[GLLB-SC] lead mercury iodide Pb₂HgI₆ (P3m1): hole effective mass (harmonic mean over directions) = 0.933 m_e
[r²SCAN+rVV10] baddeleyite-type NbNO (P2₁/c) (remark: doubtful): hole effective mass (harmonic mean over directions) = 1.260 m_e
[DFT (LDA)] tungsten molybdenum telluride W₃MoTe₈ (P6̄m2), -1.5% (0001) biaxial strain: hole effective mass (harmonic mean over directions) = 0.551 m_e
[GFN1-xTB (tight binding)] WMoSe4 (P-6m2), +1.5% biaxial strain in the (0001) plane, other dimensions held: hole effective mass (harmonic mean over directions) = 0.635 m_e, elastic strain energy = 4.754 meV per atom, direction-averaged in-plane stress σ_ip (positive for tension) = 2.546 GPa
[PW91] tin hafnium titanium oxide Sn₂HfTiO₆ (Amm2): hole effective mass (harmonic mean over directions) = 0.540 m_e
[DFT (PBEsol)] 2H-carborundum (P6₃mc), +0.8% (101̄0) biaxial strain: hole effective mass (harmonic mean over directions) = 0.678 m_e, elastic strain energy = 1.883 meV per atom, direction-averaged in-plane stress σ_ip (positive for tension) = 4.310 GPa; vs observed: unstrained SiC (phase not stated): hole mass 1 m_e (mean value)
[DFT (r2SCAN)] Al₂Se₂ClBr (Pmm2): hole effective mass (harmonic mean over directions) = 0.475 m_e
[DFT (LDA)] GeSnSeTe (R3m) (remark: doubtful): hole effective mass (harmonic mean over directions) = 0.189 m_e
[DFT (PBE)] ZrO2 (P42/nmc), -4.5% biaxial strain in the (100) plane (remark: doubtful): hole effective mass (harmonic mean over directions) = 1.286 m_e
[DFT (LDA)] YScGaN3 (I4mm), on the lattice of YScAlN3: hole effective mass (harmonic mean over directions) = 0.377 m_e
[DFT (PBEsol)] indium gallium aluminum nitride In₂Ga₃AlN₆ (P3m1): hole effective mass (harmonic mean over directions) = 0.442 m_e
[r²SCAN+rVV10] sodium cobalt tin oxide Na₂CoSnO₄ (C2/m) (remark: doubtful): hole effective mass (harmonic mean over directions) = 5.728 m_e
[DFT (PBEsol)] sodium iron oxide Na₂FeO₃ (Cmc2₁), -0.5% (001) biaxial strain (remark: doubtful: the gap is so narrow that the bands may be inverted): hole effective mass (harmonic mean over directions) = 1.908 m_e
[DFT (PBE)] SiO₂ (silicon dioxide) (Pna2₁), +3% [001] uniaxial strain, lateral dimensions fixed: hole effective mass (harmonic mean over directions) = 2.304 m_e, elastic strain energy = 2.475 meV per atom, uniaxial stress (+ tensile, − compressive) = 1.965 GPa
[WC] K₂ClBr (C2/m), [100]–[010] shear strain: +6.75%: hole effective mass (harmonic mean over directions) = 1.548 m_e
[DFT (LDA)] Zr₃Si₃N₈ (R3): hole effective mass (harmonic mean over directions) = 1.665 m_e